WC run on MgS₃Zn₂ in Imm2, (010) facet, thickness t = 11.6 Å (remark: doubtful: it includes the strain energy of another functional's geometry) finished: surface energy = 0.5 J/m2
r2SCAN+D4 run on Al₂AsInP₂ in I4̄m2, (100) facet, thickness t = 8.0 Å finished: surface energy = 1.0 J/m2
r2SCAN run on Mo₂Si₆W in Fmmm, (010) facet, thickness t = 7.8 Å finished: surface energy = 2.5 J/m2
WC run on alpha-cristobalite O₂Si in P4₁2₁2, (101) facet, thickness t = 4.1 Å (remark: doubtful: it includes the strain energy of another functional's geometry) finished: surface energy = 0.7 J/m2; vs expt.: O2Si (phase not stated): mean surface energy 0.287 J/m²
r2SCAN run on PtRh₄Ta₅ in P4/mmm, (110) facet, thickness t = 4.0 Å finished: surface energy = 2.7 J/m2
HSE06 run on CaCuScSe₃ in P2₁/m, (010) facet, thickness t = 7.7 Å finished: surface energy = 0.7 J/m2
EAM (force field) run on Co₅Fe₆Ni in P3̄m1, (101̄0) facet, thickness t = 3.4 Å finished: surface energy = 2.0 J/m2
r2SCAN run on Ni₂Si in P6̄2m, (101̄0) facet, thickness t = 22.1 Å finished: surface energy = 2.3 J/m2
HISS run on CoFeGe₂Sc in I4̄m2, (100) facet, thickness t = 7.7 Å (remark: doubtful: it includes the strain energy of another functional's geometry) finished: surface energy = 0.2 J/m2
HSE12s run on AlB2-type B₂Ti, (101̄1) facet, thickness t = 12.1 Å (remark: doubtful: it includes the strain energy of another functional's geometry) finished: surface energy = 3.4 J/m2
PET-OMat-S+D3(BJ) (machine-learned potential) run on K₄Sb₂Zn in R3̄m, (101̄0) facet, thickness t = 6.9 Å finished: surface energy = 0.4 J/m2
r2SCAN run on Zr4Sb2AsP in P-3m1, (11-20) surface, 9.6 Å film (remark: doubtful: it includes the strain energy of another functional's geometry) finished: surface energy = 1.5 J/m2
HSE03 run on HgTe₅Zn₄ in Imm2, (100) facet, thickness t = 8.7 Å (remark: doubtful: it includes the strain energy of another functional's geometry) finished: surface energy = 0.2 J/m2
LDA run on IrNb₂PdSi₂ in Pmc2₁, (010) facet, thickness t = 7.3 Å (remark: doubtful: it includes the strain energy of another functional's geometry) finished: surface energy = 3.2 J/m2
PBEsol run on RuTi₃ in Cmcm, (010) facet, thickness t = 13.3 Å finished: surface energy = 2.1 J/m2
SevenNet-0 (machine-learned potential) run on Co₃Mo in Pmmn, (001) facet, thickness t = 8.8 Å finished: surface energy = 2.5 J/m2